formula  case  functional  remark  result
adsorbate-free W (110) facet  C atom (bonded to 2 H, C and Al, and to W of the surface; C-C 1.52 Å, C-Al 2.16 Å, C-surface W 2.44 Å) of intact adsorbed AlEt3, at a coverage of 0.88/nm²  RPBE ΔSCF on r2SCAN+rVV10 geometries  its lab check passed, but had no case like this; at best metastable, as a reacted form is lower  C 1s binding energy (referenced to the Fermi level, calibrated to one measured line) 284.22 eV
bare (0001) surface of α-Al2O3  C atom (in C11H10Co2O5; bonded to H, C and 2 Co) of the adsorbed product of the step CCTBA → CO* + C11H10Co2O5* (CCTBA dissociates at its Co-C bond), at a coverage of 0.73/nm²  PBEsol ΔSCF on r2SCAN+rVV10 geometries  its lab check passed, but had no case like this; the product may have lower forms  BE(C 1s) relative to E_vac of the surface prior to adsorption (single-line experimental calibration) 289.22 eV